Calculated properties

## clean ruthenium (0001) surface, benzaldehyde adsorbed, A = 1.01 nm² per cell
r²SCAN+rVV10 results
change in the cell's dipole moment on adsorption (positive if its positive end points outward): 0.50 e Å
change in work function on adsorption: -0.93 eV
zero-point correction to the adsorption energy: -0.06 eV
harmonic entropy of adsorption (250 °C, 1 bar): -222 J/(mol K)

## OH-terminated amorphous HfO2 (6.7 OH nm⁻²), reaction O-H* + HfCp2Me2 → O-Hf(C5H5)Me2* + CpH (HfCp2Me2 = bis(cyclopentadienyl)dimethylhafnium) at a full inhibitor layer of butanethiol (bound by BuSH + OH* → C4H9S* + H2O; 3.3 per nm²), A = 1.19 nm² per cell
r²SCAN+rVV10 results
remark: a surface atom is drawn up, over an unknown barrier; an unconfirmed saddle; one patch of a glass that a learned potential made
Bader charge of the reacting O atom at the transition state: -1.28 e
Bader charge of the reacting H atom at the transition state: 0.41 e
Bader charge of the reacting Hf atom at the transition state: 2.28 e
Bader charge of the reacting C atom at the transition state: -0.21 e

## reaction RuCp2(g) + 1/3 Si3H8(g) → RuSi(s) + 2 CpH(g) + 1/3 H2(g)
RPBE//rev-vdW-DF2 results
remark: this method missed its lab check, putting depositions too far uphill
electronic reaction energy: -1.27 eV
reaction free energy with each gas at 1 bar (200 °C): -1.94 eV
reaction free energy with each gas at 1 bar (300 °C): -2.09 eV
reaction free energy with each gas at 1 bar (400 °C): -2.24 eV

## vacancy-compensated Pb-doped Pca2₁ HfO2, Pb on 3.12% of cation sites and vacancies on 1.56% of O sites, fully relaxed, single Hf31PbO63 SQS
r²SCAN+rVV10 results
remark: not checked against measurements
lattice constant a: 5.247 Å
lattice constant b: 5.014 Å
lattice constant c: 5.061 Å

## gaseous Co(CO)2(NO)(CNMe), name: dicarbonyl(methyl isocyanide)(nitrosyl)cobalt
ωB97M-V//ωB97X-D3(BJ) results
remark: spin-contaminated
root-mean-square radius of the extra electron's orbital in the relaxed anion: 1.7 Å

## hexagonal La2O3 [P-3m1], Al on La's site, net spin 1 μB at charge +1 and 0 μB at charge 0
HISS results
remark: such values missed their lab check
relaxation energy (charge +1, from the geometry of charge 0): 1.16 eV
Huang Rhys factor (charge +1, from the geometry of charge 0): 42
effective phonon energy (charge +1, along the +1/0 configuration coordinate): 23 meV
relaxation energy (charge 0, from the geometry of charge +1): 1.27 eV
Huang Rhys factor (charge 0, from the geometry of charge +1): 42
effective phonon energy (charge 0, along the +1/0 configuration coordinate): 26 meV

## Ti2AlN [P63/mmc]
GGA-PBEsol results
remark: not checked against measurements
product ρλ of resistivity and mean free path (constant mean free path, along a): 14.3 ×10⁻¹⁶ Ω m²
product ρλ of resistivity and mean free path (constant mean free path, along c): 13.9 ×10⁻¹⁶ Ω m²
product ρλ of resistivity and mean free path (constant mean free path, averaged over directions): 14.2 ×10⁻¹⁶ Ω m²

## initially bare β-Si3N4(10-10) surface at an adsorbed Cl coverage of 4.5 nm⁻², reaction Cl(g) → Cl(surface), surface area of 1.32 nm² per cell
RPBE//r²SCAN+rVV10 results
remark: not checked against measurements; a rebuilt layer, which a real surface needn't reach
mean reaction energy (from zero up to this coverage): -3.54 eV